Simulation summary

cubic Al1 Ni1 (space group Pm-3m), Cd incorporated on the Al sublattice by optB86b-vdW on r2SCAN geometries (remark: not checked against measurements) => heat of solution of cadmium (references: bulk Cd and bulk Al) 1.69 eV
cubic Co1 Si2 (space group Fm-3m), Ar at a vacancy trap on the Si sublattice, Ar adjacent to 4 Co and 6 Si, E_f(vacancy) included, reference states: Ar gas for the solute, pure Si for the removed atom by PBEsol on rescaled r2SCAN geometries (remark: not checked against measurements) => solution energy E_sol excluding zero-point energy 7.35 eV, solution energy E_sol with r²SCAN ZPE 7.39 eV
hexagonal Mo1 P1 (space group P-6m2), Ir incorporated on the P sublattice by PBEsol on r2SCAN geometries (remark: not checked against measurements) => heat of solution of iridium (references: bulk Ir and bulk P) 4.16 eV
cubic W (space group Pm-3n), substitutional Cd impurity, most favorable crystallographically distinct site by r²SCAN (remark: not checked against measurements) => solution energy of Cd relative to bulk Cd 2.41 eV
hexagonal C1 W1 (space group P-6m2), B at a vacancy trap on the W sublattice, vacancy creation plus B insertion beside 2 C, B2H6 dissociating to supply B and give off H2, removed W at the pure element's chemical potential by RPBE on rescaled r2SCAN geometries (remark: not checked against measurements) => solution energy E_sol excluding zero-point energy 5.28 eV, solution energy E_sol with r²SCAN ZPE 4.97 eV
an extra Pd atom in amorphous Ni50Zr50, relaxed from the largest voids, mean over sites by PBEsol on r2SCAN geometries (remark: not checked against measurements; a learned potential made the glass) => solution energy referenced to bulk Pd -0.79 eV, E_sol at the saddle point of the easiest hop, referenced to bulk Pd 0.16 eV
hexagonal Al1 N1 Ti2 (space group P63/mmc), Rh in an interstitial position by RPBE on r2SCAN geometries (remark: not checked against measurements) => solution energy of Rh relative to bulk Rh 0.72 eV
tetragonal Mo2 N1 (space group I41/amd), K incorporated on the Mo sublattice by PBEsol on r2SCAN geometries (remark: not checked against measurements; the host's order may not be its lowest; the perfect host can distort, which makes this less sure) => heat of solution of potassium (references: bulk K and bulk Mo) 3.21 eV